Computed values

Calculations on a neutral Ta vacancy in MoTaN2 (space group No. 164) (supercell size: 36 atoms) with PBEsol yield an average DOS within approximately ±0.4 eV of the Fermi level of 0.317 states/eV per atom. Calculations on Hf3Ge2 (space group No. 127) with PBE yield an average DOS within approximately ±0.4 eV of the Fermi level of 0.630 states/eV per atom.